Task: estimate the r2SCAN+rVV10 result for an orthorhombic YBO3 (100)/SnSe (010) (Cmcm) junction.
Answer: W_sep 0.61 J/m^2 and interface dipole potential step ΔV -0.50 eV